rev-vdW-DF2 run on reaction Ir(MeCp)(cod)* → Ir(cyclo[C(CH2)CHCHCHCH])(cod)* + H* on Ir(111) precovered with 5.6 CO per nm², 1.61 nm² cell, cod: 1,5-cyclooctadiene (remark: this method missed its lab check on clean surfaces' barriers) finished: transition-state energy relative to the adsorbed reactant = 0.72 eV, transition-state destabilisation relative to the clean surface, both energies referenced to the gas (positive = less stable) = 0.29 eV
RPBE//rev-vdW-DF2 run on reaction MoCp2Cl2* → MoCp2Cl* + Cl* on Mo(110) precovered with 24.0 B per nm², slab area 1.75 × 10⁻¹⁴ cm² per cell (remark: the search may have missed a lower arrangement of the layer) finished: transition-state energy relative to the adsorbed reactant = 0.10 eV, TS energy vs. gas-phase reactant = -0.56 eV